Relaxed structures from a DFT study of a C dangling bond (backed by three Si) near the interface of SiO2 on the polar faces of 4H-SiC

They can include metastable forms and reference structures, such as a clean host or a free molecule. Learned potentials proposed many of the starting structures, and made any amorphous part.

A reaction's end (C91H8O63Si120), relaxed in r2SCAN:
282
Lattice="11.0972 0 0 -0.4268 11.089 0 -0.8096 0.6209 25.9901" pbc="T T T"
C 4.06 4.634 0.502
C 4.931 1.633 0.643
C 3.169 7.624 0.623
C 7.96 1.04 0.731
C 0.971 5.3 0.723
C 6.157 6.862 0.696
C 8.275 9.026 0.697
C 10.85 0.11 0.758
C 1.885 2.381 0.754
C 10.012 3.05 0.78
C 7.032 3.888 0.773
C 9.182 6.065 0.81
C 0.182 8.288 0.797
C 5.302 9.814 0.778
C 2.316 10.559 0.753
Si 3.625 2.897 1.23
Si 2.753 5.852 1.166
Si 6.595 2.173 1.343
Si 5.737 5.128 1.29
Si 7.853 7.32 1.347
Si 4.876 8.084 1.328
Si 1.894 8.817 1.338
Si 7.032 10.32 1.266
Si 1.458 0.66 1.374
Si 0.604 3.577 1.378
Si 8.737 4.316 1.385
Si -0.226 6.584 1.43
Si 9.982 9.498 1.372
Si 4.032 11.041 1.357
Si 9.632 1.363 1.489
C 2.75 5.842 3.122
C 6.593 2.15 3.231
C 3.619 2.897 3.159
C 5.728 5.11 3.191
C 7.875 7.318 3.23
C 4.877 8.07 3.213
C 1.904 8.804 3.227
C 7.033 10.31 3.187
C 4.034 11.034 3.237
C 1.468 0.667 3.255
C 9.601 1.386 3.325
C 0.618 3.607 3.257
C 8.735 4.355 3.258
C -0.222 6.57 3.284
C 9.999 9.52 3.254
Si 5.309 3.385 3.839
Si 2.34 4.124 3.817
Si 4.448 6.339 3.82
Si 1.496 7.071 3.847
Si 6.591 8.569 3.833
Si 6.17 0.427 3.857
Si 3.184 1.177 3.853
Si 0.209 1.894 3.916
Si 8.298 2.631 3.886
Si 10.444 4.842 3.888
Si 7.437 5.593 3.851
Si 9.581 7.803 3.885
Si 3.606 9.305 3.861
Si 0.618 10.025 3.876
Si 8.725 10.749 3.894
C 5.312 3.38 5.741
C 2.342 4.124 5.731
C 7.441 5.595 5.744
C 4.453 6.342 5.726
C 1.493 7.072 5.745
C 6.589 8.564 5.734
C 6.169 0.416 5.751
C 3.183 1.172 5.757
C 0.2 1.896 5.792
C 8.296 2.631 5.768
C 10.442 4.848 5.768
C 9.584 7.806 5.768
C 3.607 9.303 5.757
C 0.621 10.029 5.772
C 8.724 10.754 5.776
Si 1.481 0.668 6.402
Si 9.578 1.395 6.386
Si 6.585 2.137 6.377
Si 3.612 2.892 6.385
Si 0.639 3.628 6.38
Si 8.727 4.36 6.372
Si 5.729 5.11 6.36
Si 2.762 5.843 6.381
Si -0.217 6.578 6.371
Si 7.864 7.327 6.363
Si 4.884 8.066 6.37
Si 1.907 8.797 6.388
Si 10.01 9.531 6.398
Si 7.015 10.277 6.394
Si 4.036 11.025 6.389
C 5.726 5.112 8.245
C -0.213 6.583 8.249
C 7.862 7.333 8.24
C 1.479 0.671 8.293
C 9.577 1.393 8.259
C 6.581 2.128 8.261
C 3.613 2.887 8.286
C 0.644 3.629 8.26
C 8.73 4.359 8.251
C 2.759 5.843 8.281
C 4.886 8.065 8.267
C 1.906 8.798 8.28
C 10.011 9.536 8.283
C 7.014 10.281 8.287
C 4.034 11.022 8.287
Si 6.992 3.859 8.842
Si 9.162 6.115 8.832
Si 7.874 0.919 8.919
Si 4.882 1.653 8.941
Si 1.909 2.402 8.927
Si 10.039 3.108 8.855
Si 4.033 4.61 8.921
Si 1.052 5.348 8.914
Si 6.164 6.832 8.892
Si 3.188 7.567 8.919
Si 0.197 8.302 8.905
Si 8.296 9.047 8.907
Si 5.308 9.785 8.924
Si 2.331 10.524 8.919
Si -0.664 11.268 8.912
C 10.05 3.097 10.717
C 6.984 3.85 10.694
C 9.161 6.121 10.682
C 7.877 0.924 10.831
C 1.907 2.411 10.835
C 4.037 4.611 10.829
C 1.05 5.345 10.825
C 6.165 6.831 10.791
C 3.192 7.569 10.827
C 0.193 8.297 10.797
C 8.295 9.047 10.803
C 5.309 9.786 10.83
C 2.326 10.526 10.808
C -0.669 11.276 10.805
C 4.879 1.652 10.872
Si 8.731 4.356 11.113
Si 1.471 0.677 11.418
Si 5.77 5.094 11.399
Si -0.259 6.563 11.407
Si 7.881 7.301 11.398
Si 1.896 8.801 11.428
Si 10.013 9.545 11.406
Si 7.019 10.281 11.449
Si 9.586 1.428 11.46
Si 6.605 2.166 11.459
Si 3.6 2.903 11.507
Si 0.603 3.624 11.464
Si 2.763 5.846 11.463
Si 4.901 8.062 11.472
Si 4.021 11 11.486
C 8.737 4.341 12.838
C 1.475 0.679 13.276
C 5.814 5.082 13.281
C -0.287 6.536 13.31
C 7.899 7.273 13.297
C 1.877 8.798 13.303
C 10.015 9.561 13.277
C 7.02 10.281 13.338
C 9.583 1.454 13.441
C 6.618 2.178 13.393
C 0.564 3.628 13.42
C 2.782 5.86 13.371
C 4.918 8.056 13.416
C 4.018 10.982 13.409
C 3.582 2.922 13.471
Si 7.635 5.44 13.812
Si 8.354 2.881 13.895
Si 10.194 4.795 13.865
Si 4.553 6.3 13.935
Si 1.419 7.075 13.909
Si 9.594 7.817 13.862
Si 0.617 10.047 13.898
Si 8.728 10.78 13.942
Si 6.167 0.429 13.974
Si 3.163 1.148 13.972
Si 0.225 1.876 14.004
Si 5.346 3.414 13.974
Si 6.66 8.529 13.977
Si 3.555 9.217 14.043
Si 2.246 4.197 14.054
C 8.718 4.409 15.163
H 1.258 7.149 15.356
O 9.536 7.951 15.494
O 0.67 10.215 15.546
O 6.053 0.434 15.591
O 2.959 1.029 15.605
O 5.508 3.624 15.607
O 4.789 6.164 15.567
O 6.986 8.568 15.611
O 8.732 10.525 15.576
O 0.43 1.663 15.667
O 1.992 4.48 15.672
O 3.325 8.943 15.662
Si 8.485 9.014 16.146
Si 1.532 0.549 16.234
H 8.697 4.45 16.249
Si 5.184 4.914 16.534
H 10.395 1.751 17.102
Si 2.397 5.131 17.11
O 2.44 6.748 17.108
Si 3.078 8.245 17.122
Si 6.217 0.748 17.153
O 7.442 1.787 17.319
O 3.878 4.567 17.423
O 6.275 5.282 17.663
O 8.754 8.966 17.713
O 4.88 1.453 17.755
O 4.541 8.177 17.793
O 1.226 11.508 17.835
O 6.079 10.406 17.873
O 10.008 1.526 17.96
O 2.089 9.106 18.074
O 1.497 4.579 18.337
Si 8.599 2.154 18.387
O 8.722 3.776 18.518
Si 5.577 9.066 18.642
O 8.95 6.484 18.701
Si 8.39 7.989 18.946
Si 1.477 10.327 18.947
O 6.778 8.065 19.052
Si 4.555 2.214 19.154
O 2.993 2.6 19.29
Si 5.883 5.039 19.26
O 5.491 3.482 19.42
Si 8.703 5.079 19.485
Si 1.881 3.701 19.662
H 4.832 5.933 19.734
O 0.06 10.02 19.651
O 8.149 1.456 19.779
O 4.849 9.552 19.987
O 7.23 5.232 20.141
O 0.526 2.994 20.203
O 2.503 10.669 20.177
O 4.969 1.162 20.301
O 9.047 8.588 20.282
O 9.803 4.872 20.643
Si 4.056 10.763 20.678
Si 10.089 9.697 20.819
O 2.432 4.653 20.884
Si 8.662 1.17 21.279
Si -0.519 3.604 21.297
O 9.248 10.991 21.309
O 9.515 2.48 21.729
O 1.05 6.705 21.753
O -0.23 9.034 22.077
O 7.346 0.932 22.213
Si 1.648 5.253 22.178
O 4.517 10.664 22.23
O 0.406 4.224 22.5
Si 0.193 7.643 22.757
Si 5.62 11.523 23.07
O 9.963 6.801 23.2
O 2.529 5.518 23.511
O 5.217 1.572 23.831
O 1.139 7.92 24.049
O 8.832 4.463 24.097
O 4.104 3.701 24.221
O 9.767 2.034 24.315
O 5.081 5.989 24.309
O 3.935 8.18 24.266
O 6.677 8.247 24.275
O 2.389 10.117 24.332
O 8.707 10.377 24.329
O 6.159 10.654 24.309
O -0.001 11.236 24.329
O 2.618 1.585 24.364
Si 9.59 5.88 24.468
Si 3.678 5.178 24.606
Si 4.072 2.206 24.749
Si 5.321 7.513 24.818
Si 2.441 8.561 24.764
Si 7.315 9.671 24.834
Si 1.498 11.319 24.901
Si 9.632 11.627 24.884
Si 8.798 3.124 25.042
O 7.446 2.141 25.322
O -0.094 5.665 25.282
O 8.548 6.767 25.351
H 0.994 3.013 25.649
H 6.254 4.497 25.668
H -0.647 8.861 25.692
H 4.46 10.446 25.676

A reaction's end (C91H8O63Si120), relaxed in r2SCAN:
282
Lattice="11.0972 0 0 -0.4268 11.089 0 -0.8096 0.6209 25.9901" pbc="T T T"
C 4.056 4.636 0.494
C 8.119 0.927 0.645
C 4.893 1.633 0.634
C 3.174 7.619 0.619
C 10.927 0.065 0.747
C 0.97 5.291 0.721
C 6.158 6.867 0.688
C 8.287 9.014 0.695
C 2.339 10.543 0.743
C 1.87 2.373 0.751
C 10.003 3.028 0.781
C 7.008 3.909 0.772
C 9.178 6.046 0.807
C 0.19 8.263 0.797
C 5.309 9.818 0.772
Si 3.589 2.92 1.225
Si 2.754 5.848 1.162
Si 5.761 5.118 1.265
Si 7.854 7.303 1.343
Si 4.879 8.078 1.324
Si 1.9 8.804 1.335
Si 7.036 10.282 1.27
Si 1.5 0.643 1.374
H 7.817 1.68 1.416
Si 6.361 2.41 1.393
Si 0.591 3.577 1.378
Si 8.668 4.296 1.364
Si -0.233 6.563 1.432
Si 10 9.472 1.371
Si 4.038 11.034 1.36
Si 9.773 1.315 1.474
C 2.744 5.845 3.122
C 6.561 2.153 3.246
C 3.609 2.904 3.159
C 5.71 5.131 3.2
C 7.871 7.317 3.228
C 4.873 8.077 3.211
C 1.903 8.802 3.225
C 7.032 10.315 3.182
C 4.028 11.035 3.236
C 1.471 0.665 3.254
C 9.6 1.377 3.304
C 0.612 3.607 3.257
C 8.737 4.358 3.258
C -0.226 6.566 3.286
C 10.001 9.514 3.252
Si 2.33 4.131 3.819
Si 7.428 5.59 3.849
Si 4.441 6.347 3.825
Si 1.491 7.069 3.847
Si 6.587 8.566 3.832
Si 6.16 0.427 3.858
Si 3.182 1.182 3.856
Si 0.209 1.895 3.916
Si 8.292 2.642 3.872
Si 5.289 3.415 3.86
Si 10.435 4.841 3.889
Si 9.577 7.797 3.884
Si 3.602 9.305 3.861
Si 0.619 10.022 3.876
Si 8.726 10.744 3.89
C 2.337 4.127 5.733
C 7.436 5.596 5.745
C 4.444 6.349 5.733
C 1.487 7.075 5.746
C 6.585 8.566 5.733
C 6.165 0.415 5.751
C 3.181 1.175 5.758
C 0.196 1.896 5.79
C 8.292 2.628 5.757
C 5.304 3.386 5.753
C 10.44 4.849 5.77
C 9.58 7.806 5.768
C 3.602 9.306 5.757
C 0.618 10.03 5.771
C 8.72 10.754 5.772
Si 1.477 0.668 6.402
Si 9.573 1.394 6.383
Si 6.581 2.138 6.375
Si 3.605 2.896 6.391
Si 0.634 3.63 6.382
Si 8.723 4.361 6.369
Si 5.723 5.119 6.365
Si 2.756 5.847 6.385
Si -0.221 6.578 6.372
Si 7.86 7.326 6.362
Si 4.878 8.069 6.373
Si 1.903 8.798 6.389
Si 10.006 9.53 6.397
Si 7.011 10.277 6.394
Si 4.032 11.027 6.391
C 8.726 4.358 8.248
C 5.722 5.116 8.249
C -0.217 6.584 8.25
C 7.858 7.335 8.24
C 1.475 0.673 8.293
C 9.573 1.394 8.257
C 6.577 2.13 8.26
C 3.608 2.889 8.29
C 0.64 3.629 8.261
C 2.753 5.845 8.284
C 4.882 8.068 8.269
C 1.903 8.8 8.281
C 10.007 9.538 8.283
C 7.011 10.282 8.287
C 4.03 11.024 8.288
Si 6.988 3.861 8.842
Si 9.157 6.116 8.831
Si 7.87 0.921 8.918
Si 4.879 1.655 8.942
Si 1.905 2.404 8.93
Si 10.034 3.109 8.854
Si 4.029 4.612 8.924
Si 1.048 5.349 8.916
Si 6.16 6.835 8.895
Si 3.184 7.569 8.922
Si 0.193 8.303 8.906
Si 8.293 9.049 8.908
Si 5.305 9.787 8.926
Si 2.327 10.526 8.92
Si -0.668 11.269 8.911
C 10.046 3.098 10.717
C 6.981 3.852 10.694
C 9.157 6.122 10.682
C 7.874 0.926 10.83
C 1.903 2.412 10.837
C 4.033 4.613 10.832
C 1.047 5.346 10.827
C 6.162 6.834 10.793
C 3.188 7.571 10.829
C 0.189 8.299 10.798
C 8.292 9.049 10.804
C 5.306 9.788 10.832
C 2.323 10.528 10.809
C -0.672 11.278 10.805
C 4.876 1.654 10.873
Si 8.728 4.358 11.113
Si 1.468 0.678 11.419
Si 5.767 5.096 11.4
Si -0.262 6.565 11.408
Si 7.878 7.303 11.399
Si 1.892 8.803 11.429
Si 10.01 9.546 11.407
Si 7.016 10.283 11.45
Si 9.583 1.429 11.461
Si 6.602 2.167 11.459
Si 3.597 2.905 11.508
Si 0.599 3.625 11.466
Si 2.76 5.847 11.465
Si 4.897 8.064 11.473
Si 4.018 11.002 11.487
C 8.735 4.342 12.838
C 1.473 0.68 13.277
C 5.811 5.084 13.281
C -0.289 6.538 13.311
C 7.897 7.275 13.297
C 1.874 8.8 13.305
C 10.013 9.562 13.278
C 7.017 10.283 13.339
C 9.581 1.456 13.442
C 6.616 2.179 13.393
C 0.561 3.629 13.422
C 2.779 5.862 13.372
C 4.915 8.058 13.417
C 4.016 10.984 13.41
C 3.579 2.924 13.473
Si 7.632 5.442 13.813
Si 8.351 2.883 13.896
Si 10.191 4.797 13.867
Si 4.55 6.302 13.937
Si 1.416 7.076 13.911
Si 9.592 7.819 13.863
Si 0.614 10.049 13.9
Si 8.725 10.782 13.943
Si 6.165 0.431 13.976
Si 3.16 1.15 13.974
Si 0.222 1.877 14.006
Si 5.344 3.415 13.975
Si 6.658 8.531 13.978
Si 3.553 9.219 14.045
Si 2.243 4.198 14.056
C 8.714 4.411 15.164
H 1.255 7.151 15.358
O 9.534 7.953 15.495
O 0.668 10.217 15.548
O 6.054 0.438 15.593
O 2.957 1.031 15.606
O 5.508 3.626 15.608
O 4.789 6.166 15.567
O 6.985 8.571 15.612
O 8.731 10.527 15.577
O 0.428 1.664 15.668
O 1.992 4.482 15.675
O 3.325 8.946 15.664
Si 8.483 9.016 16.147
Si 1.531 0.55 16.237
H 8.694 4.451 16.25
Si 5.185 4.916 16.535
H 10.396 1.752 17.101
Si 2.398 5.134 17.113
O 2.442 6.751 17.108
Si 3.08 8.247 17.124
Si 6.219 0.75 17.156
O 7.443 1.79 17.325
O 3.879 4.57 17.424
O 6.277 5.285 17.662
O 8.755 8.968 17.714
O 4.881 1.452 17.758
O 4.544 8.18 17.794
O 1.228 11.51 17.838
O 6.083 10.407 17.874
O 10.01 1.528 17.96
O 2.093 9.109 18.078
O 1.5 4.583 18.341
Si 8.603 2.159 18.39
O 8.727 3.781 18.518
Si 5.58 9.068 18.644
O 8.956 6.488 18.705
Si 8.393 7.993 18.948
Si 1.482 10.33 18.951
O 6.78 8.066 19.054
Si 4.558 2.216 19.157
O 2.996 2.604 19.292
Si 5.887 5.041 19.26
O 5.496 3.484 19.417
Si 8.707 5.082 19.487
Si 1.886 3.706 19.666
H 4.835 5.934 19.734
O 0.065 10.022 19.654
O 8.158 1.464 19.785
O 4.853 9.556 19.988
O 7.233 5.235 20.14
O 0.531 2.998 20.206
O 2.508 10.673 20.18
O 4.973 1.166 20.305
O 9.048 8.595 20.284
O 9.806 4.872 20.647
Si 4.062 10.767 20.682
Si 10.093 9.699 20.822
O 2.439 4.656 20.888
Si 8.672 1.176 21.284
Si -0.511 3.609 21.302
O 9.256 10.995 21.315
O 9.528 2.482 21.739
O 1.053 6.706 21.749
O -0.228 9.034 22.08
O 7.356 0.938 22.218
Si 1.658 5.259 22.184
O 4.528 10.666 22.233
O 0.414 4.228 22.503
Si 0.197 7.642 22.756
Si 5.633 11.521 23.073
O 9.968 6.799 23.198
O 2.53 5.535 23.516
O 5.235 1.566 23.845
O 1.142 7.917 24.049
O 8.838 4.461 24.093
O 4.073 3.697 24.176
O 9.725 2.011 24.331
O 5.076 5.999 24.271
O 3.95 8.196 24.268
O 6.687 8.24 24.266
O 2.394 10.107 24.319
O 8.731 10.354 24.335
O 6.186 10.655 24.31
O 0.018 11.25 24.3
O 2.635 1.574 24.357
Si 9.591 5.881 24.467
Si 3.697 5.178 24.597
Si 4.079 2.219 24.731
Si 5.33 7.502 24.808
Si 2.45 8.553 24.758
Si 7.331 9.653 24.829
Si 1.513 11.312 24.888
Si 9.655 11.609 24.872
Si 8.781 3.136 25.044
O 7.413 2.14 25.347
O -0.094 5.653 25.281
O 8.565 6.779 25.351
H 0.984 3.007 25.646
H -0.642 8.837 25.692
H 4.465 10.445 25.67

A reaction's end (C91H8O63Si120), relaxed in HSE06:
282
Lattice="11.0972 0 0 -0.4268 11.089 0 -0.8096 0.6209 25.9901" pbc="T T T"
C 4.058 4.634 0.514
C 3.166 7.625 0.638
C 7.963 1.048 0.744
C 4.935 1.633 0.659
C 0.968 5.3 0.734
C 6.154 6.863 0.714
C 8.272 9.032 0.713
C 10.85 0.114 0.78
C 1.886 2.381 0.773
C 10.013 3.052 0.805
C 7.031 3.891 0.79
C 9.183 6.068 0.815
C 0.181 8.29 0.816
C 5.304 9.817 0.792
C 2.317 10.561 0.773
Si 3.627 2.897 1.244
Si 2.75 5.852 1.182
Si 5.734 5.129 1.304
Si 4.874 8.086 1.342
Si 7.033 10.327 1.283
Si 1.459 0.662 1.394
Si 6.596 2.176 1.363
Si 0.606 3.579 1.398
Si 8.736 4.32 1.402
Si -0.227 6.585 1.447
Si 7.852 7.322 1.358
Si 1.894 8.819 1.355
Si 9.98 9.5 1.388
Si 4.034 11.043 1.373
Si 9.632 1.365 1.511
C 2.75 5.842 3.132
C 6.594 2.151 3.246
C 3.62 2.898 3.17
C 5.726 5.111 3.203
C 7.875 7.319 3.24
C 4.876 8.072 3.224
C 1.904 8.805 3.241
C 7.033 10.313 3.199
C 4.035 11.036 3.25
C 1.468 0.668 3.271
C 9.601 1.388 3.344
C 0.619 3.609 3.274
C 8.735 4.357 3.272
C -0.222 6.571 3.298
C 9.998 9.521 3.268
Si 5.309 3.387 3.849
Si 2.341 4.125 3.828
Si 4.447 6.341 3.829
Si 6.591 8.572 3.84
Si 6.17 0.429 3.868
Si 3.185 1.179 3.863
Si 0.21 1.895 3.929
Si 8.298 2.633 3.897
Si 10.445 4.844 3.899
Si 7.436 5.595 3.86
Si 1.497 7.071 3.857
Si 9.581 7.804 3.894
Si 3.606 9.307 3.872
Si 0.618 10.025 3.887
Si 8.725 10.75 3.906
C 5.312 3.381 5.748
C 2.344 4.125 5.737
C 7.441 5.596 5.749
C 4.453 6.343 5.731
C 6.589 8.566 5.738
C 6.169 0.416 5.758
C 3.184 1.173 5.764
C 0.201 1.896 5.8
C 8.296 2.631 5.775
C 10.443 4.849 5.775
C 1.494 7.073 5.751
C 9.584 7.807 5.774
C 3.607 9.304 5.764
C 0.621 10.029 5.779
C 8.723 10.754 5.784
Si 1.482 0.668 6.407
Si 9.578 1.395 6.389
Si 6.585 2.137 6.38
Si 3.613 2.893 6.39
Si 0.641 3.628 6.383
Si 8.727 4.361 6.375
Si 5.728 5.111 6.362
Si 2.763 5.844 6.385
Si -0.216 6.578 6.373
Si 7.864 7.328 6.364
Si 4.884 8.067 6.373
Si 1.907 8.798 6.392
Si 10.01 9.531 6.402
Si 7.014 10.277 6.399
Si 4.037 11.026 6.393
C 5.726 5.113 8.244
C -0.211 6.583 8.247
C 7.861 7.334 8.238
C 1.48 0.671 8.294
C 9.577 1.391 8.259
C 6.581 2.127 8.261
C 3.614 2.886 8.287
C 0.646 3.629 8.259
C 8.731 4.358 8.251
C 2.76 5.842 8.281
C 4.886 8.065 8.266
C 1.907 8.798 8.281
C 10.011 9.536 8.284
C 7.014 10.281 8.288
C 4.035 11.022 8.288
Si 10.041 3.106 8.85
Si 6.991 3.859 8.836
Si 9.163 6.116 8.825
Si 7.874 0.919 8.917
Si 4.883 1.653 8.941
Si 1.91 2.402 8.926
Si 4.034 4.609 8.918
Si 1.053 5.347 8.912
Si 6.164 6.832 8.889
Si 3.189 7.567 8.917
Si 0.198 8.302 8.902
Si 8.296 9.047 8.904
Si 5.308 9.785 8.923
Si 2.332 10.524 8.917
Si -0.664 11.267 8.909
C 10.053 3.094 10.708
C 6.983 3.848 10.684
C 9.162 6.122 10.671
C 7.878 0.923 10.825
C 1.908 2.41 10.829
C 4.038 4.609 10.823
C 1.052 5.343 10.819
C 6.165 6.831 10.784
C 3.193 7.568 10.82
C 0.194 8.296 10.79
C 8.295 9.046 10.796
C 5.309 9.785 10.825
C 2.327 10.525 10.803
C -0.668 11.275 10.798
C 4.88 1.651 10.868
Si 8.732 4.355 11.09
Si 1.472 0.676 11.407
Si 5.771 5.093 11.387
Si -0.258 6.561 11.396
Si 7.882 7.299 11.386
Si 1.897 8.8 11.418
Si 10.013 9.543 11.394
Si 7.02 10.281 11.439
Si 9.587 1.426 11.453
Si 6.605 2.165 11.45
Si 3.601 2.902 11.5
Si 0.603 3.622 11.456
Si 2.764 5.844 11.453
Si 4.901 8.061 11.463
Si 4.022 10.998 11.48
C 8.739 4.338 12.812
C 1.475 0.678 13.263
C 5.818 5.081 13.265
C -0.285 6.53 13.294
C 7.901 7.268 13.28
C 1.878 8.796 13.291
C 10.016 9.557 13.261
C 7.019 10.28 13.326
C 9.582 1.452 13.428
C 6.62 2.178 13.38
C 0.563 3.625 13.407
C 2.784 5.858 13.356
C 4.919 8.055 13.403
C 4.019 10.98 13.402
C 3.582 2.922 13.46
Si 10.193 4.791 13.841
Si 7.638 5.435 13.788
Si 9.596 7.813 13.842
Si 8.356 2.881 13.871
Si 4.555 6.297 13.918
Si 1.421 7.071 13.892
Si 0.617 10.045 13.881
Si 8.729 10.774 13.926
Si 6.169 0.43 13.964
Si 3.16 1.147 13.96
Si 0.224 1.872 13.991
Si 5.348 3.415 13.958
Si 2.245 4.197 14.039
Si 6.664 8.525 13.957
Si 3.555 9.214 14.032
C 8.719 4.406 15.129
H 1.261 7.141 15.339
O 4.793 6.161 15.546
O 9.54 7.942 15.471
O 0.669 10.213 15.525
O 6.063 0.445 15.58
O 2.95 1.027 15.589
O 5.511 3.629 15.587
O 6.993 8.56 15.586
O 3.324 8.938 15.649
O 8.736 10.51 15.556
O 0.425 1.656 15.65
O 1.989 4.486 15.655
Si 8.488 9.001 16.121
Si 1.527 0.542 16.215
H 8.702 4.446 16.214
Si 5.182 4.914 16.514
Si 6.214 0.751 17.144
H 10.393 1.765 17.082
Si 2.396 5.136 17.09
O 2.44 6.75 17.085
Si 3.072 8.246 17.109
O 7.444 1.777 17.327
O 3.875 4.571 17.398
O 6.265 5.277 17.649
O 4.88 1.464 17.741
O 8.75 8.944 17.688
O 4.526 8.191 17.795
O 1.22 11.491 17.815
O 10.012 1.549 17.941
O 6.06 10.409 17.862
O 2.073 9.096 18.059
O 1.505 4.592 18.324
Si 8.604 2.159 18.383
O 8.711 3.78 18.508
Si 5.571 9.072 18.639
O 8.942 6.48 18.709
Si 8.385 7.987 18.932
Si 1.474 10.319 18.933
O 6.774 8.074 19.039
Si 4.545 2.219 19.138
Si 5.87 5.038 19.243
O 2.985 2.608 19.273
O 5.474 3.486 19.41
Si 8.688 5.073 19.484
Si 1.881 3.714 19.648
H 4.822 5.938 19.715
O 0.067 10.021 19.656
O 8.176 1.462 19.78
O 4.861 9.558 19.991
O 7.212 5.228 20.128
O 0.526 3.012 20.185
O 2.509 10.659 20.153
O 4.954 1.165 20.281
O 9.045 8.595 20.259
O 9.778 4.851 20.647
Si 4.056 10.768 20.667
Si 10.089 9.688 20.814
O 2.434 4.659 20.873
Si 8.674 1.164 21.28
Si -0.516 3.599 21.29
O 9.245 10.975 21.311
O 9.544 2.458 21.736
O 1.057 6.697 21.765
O -0.241 9.01 22.07
O 7.349 0.938 22.205
Si 1.656 5.245 22.175
O 4.517 10.686 22.218
O 0.414 4.217 22.485
Si 0.197 7.634 22.765
Si 5.624 11.531 23.064
O 9.976 6.79 23.224
O 2.536 5.493 23.511
O 5.224 1.57 23.842
O 1.148 7.921 24.049
O 8.833 4.463 24.13
O 4.121 3.701 24.245
O 9.756 2.034 24.341
O 5.073 5.997 24.327
O 3.933 8.188 24.288
O 6.673 8.25 24.305
O 6.167 10.655 24.296
O 2.629 1.584 24.385
O 2.378 10.119 24.352
O 8.711 10.38 24.36
O -0.001 11.254 24.354
Si 9.593 5.878 24.494
Si 3.679 5.175 24.617
Si 4.082 2.204 24.764
Si 5.315 7.518 24.838
Si 2.438 8.565 24.78
Si 7.313 9.678 24.849
Si 1.499 11.325 24.922
Si 9.631 11.631 24.909
Si 8.796 3.123 25.072
O -0.097 5.668 25.313
O 7.446 2.146 25.359
O 8.556 6.765 25.374
H 0.994 3.01 25.67
H 6.252 4.498 25.687
H -0.648 8.866 25.712
H 4.465 10.45 25.69
